Within PET-OMat-S (machine-learned potential), CuHf2Sb3 [P-4m2] is found to have a lowest zone-center optical phonon frequency (negative if imaginary) of 63.10 cm-1.
LaAuSe2 [Pnnm] (-3% biaxial strain in the (010) plane) was studied in HSE06 hybrid DFT, where its lowest zone-center optical phonon frequency (negative if imaginary) equals 22.88 cm-1.
Within HSE06+D3(BJ), In4SeS3 [Cm] ((100) in-plane biaxial strain of +0.5%) is found to have a lowest zone-center optical phonon frequency (negative if imaginary) of 46.93 cm-1.
Within GGA-PBEsol, Al2AsSb [Pmm2] is found to have a lowest zone-center optical phonon frequency (negative if imaginary) of 50.79 cm-1.
TaPd [P4/nmm] ((001) in-plane biaxial strain of +1.5%) was studied in HISS, where its lowest zone-center optical phonon frequency (negative if imaginary) equals 140.9 cm-1.
MoNb4CN4 [P3m1] was studied in GGA-PBEsol, where its lowest zone-center optical phonon frequency (negative if imaginary) equals 109.8 cm-1, its phonon-limited basal-plane resistivity at 300 K equals 24.89 μΩ·cm, its ρ_c (phonon-limited, 300 K) equals 1559 μΩ·cm, its electron-phonon coupling parameter equals 0.210 and its mean free path of electrons at 300 K equals 7.337 nm.
Within r2SCAN meta-GGA, ZnMoF6 [R-3] is found to have a lowest zone-center optical phonon frequency (negative if imaginary) of 115.9 cm-1.
Ta3MoW4 [P4/mmm] was studied in GGA-PBEsol, where its lowest zone-center optical phonon frequency (negative if imaginary) equals 60.32 cm-1, its phonon-limited basal-plane resistivity at 300 K equals 3.935 μΩ·cm, its ρ_c (phonon-limited, 300 K) equals 4.984 μΩ·cm, its electron-phonon coupling parameter equals 0.203 and its mean free path of electrons at 300 K equals 21.65 nm.
Within PET-OMat-S (machine-learned potential), Zn2STe [P3m1] ((11-20) in-plane biaxial strain of -2.4%) is found to have a lowest zone-center optical phonon frequency (negative if imaginary) of 27.22 cm-1.
Within rVV10, Sc2GeSb2Te7 [P-3m1] is found to have a lowest zone-center optical phonon frequency (negative if imaginary) of 14.68 cm-1.
LaPtAl4Ge2 [R-3m] was studied in SevenNet-l3i5 (machine-learned potential), where its lowest zone-center optical phonon frequency (negative if imaginary) equals 49.84 cm-1.
Within PET-MAD-S 1.6 (machine-learned potential), cubic Hf3N4 [I-43d] (+3% uniaxial strain along [110]) is found to have a lowest zone-center optical phonon frequency (negative if imaginary) of 79.23 cm-1.